DFT results

BeTe₂Zn (Pmn2₁), (100) slab, terminated by BeTe2Zn over BeTe2Zn | r²SCAN+rVV10 | specific surface energy 0.41 J m⁻²